crystal; system; theory; remark; reduction of the lattice thermal conductivity at 300 K [%]; added thermal resistivity at 300 K [m K/kW]
indium mononitride; Zr substituting for In, q = +1, defect density 1×10²⁰ cm⁻³, without phonon-carrier scattering, orientational average; HSE06 (partly with r2SCAN force constants) + T-matrix and Boltzmann transport; "the same calculation in r2SCAN missed its lab check on dopants that give free carriers; the defect's scattering is probably a little low"; 31; 3.3
4H-carborundum; Re substituting for C, 4H structure, rhenium relaxes away from the quasi-cubic carbon site, net charge +3, 1 × 10^20 defects/cm^3, ignoring scattering by free carriers, mean over all directions; PBEsol (partly with r2SCAN force constants) + T-matrix and Boltzmann transport; "the same calculation in r2SCAN missed its lab check on dopants that give free carriers; the defect's scattering is probably a little low; from a small supercell, whose images affect the defect strongly"; 79; 8.7